Calculated properties

We ran rVV10 on tungsten on the mercury site in cinnabar (mercuric sulfide) (1 out of 12) and found that its total spin moment per cell is 2.074 μ_B and its largest on-site spin moment is 1.103 μ_B.